DFT results

Task: estimate the LDA result for tetragonal TiZrPb2O6 (space group P4mm) (ε = -3% along [110], all other strain components zero).
Answer: calculated band-gap energy 1.57 eV

Q: What does r2SCAN+rVV10 give for In3GaSe4 (space group P3m1)?
A: The calculated smallest valence-to-conduction band gap at the same k-point is 0.704 eV.

Q: What does PBEsol give for rhombohedral BiGaPt2Mn2 (space group R3m) (antiferromagnetic order between adjacent (0001) planes)?
A: The average volume per atom is 19.2 Å³/atom.

Q: What does revPBE give for monoclinic InCu2ScO4 (space group P2/m) (remark: doubtful)?
A: The hole conductivity effective mass (directional harmonic mean) is 4.393 m_0.